DFT results

- AgAsOS in P21: DFT-r2SCAN band-gap shift per unit pressure -184 meV/GPa, calculated volumetric deformation potential of the energy gap 2.93 eV, bulk modulus under hydrostatic loading 15.9 GPa
- Ag2MnSnBr6 in R-3: r2SCAN+U+rVV10 heat of formation -0.76 eV/atom
- Rb3Co(CN)6 (rubidium hexacyanocobaltate(III)) in P21/c, No. 14: DFT-r2SCAN r2SCAN band gap without spin-orbit coupling 4.84 eV
- BaNiHfS3 in Cmcm, No. 63: DFT-r2SCAN Fermi-level density of states g(E_F) in the presence of SOC 0.09 per eV per atom
- HgSb2 in I41/amd, No. 141: r2SCAN+rVV10 EFG V_zz (Sb) -11.9 ×10²¹ V/m², EFG asymmetry parameter η at the Sb site 0.33, absolute value of the nuclear quadrupole coupling constant of antimony 156 MHz, frequency of the uppermost Sb NQR line 45.9 MHz
- C11H16ClNO3 in P-1, No. 2: r2SCAN+rVV10 NN H–O separation 0.98 angstrom, NN H–N separation 1.04 angstrom, NN C–H separation 1.08 angstrom, NN C–N separation 1.33 angstrom, NN C–O separation 1.35 angstrom, minimum C–C interatomic distance 1.38 angstrom
- MgNi5P3 in Cmcm, No. 63: DFT-r2SCAN mean net atomic charge of Mg from Bader analysis 1.68 e, mean net atomic charge of Ni from Bader analysis 0.05 e, mean net atomic charge of P from Bader analysis -0.64 e
- Hf4GePN2 in P-6m2, No. 187: DFT-r2SCAN width of the energy range where the principal components of Re ε differ in sign 0.00 eV, average interband dielectric loss factor ε″ over the 800–2500 nm band 36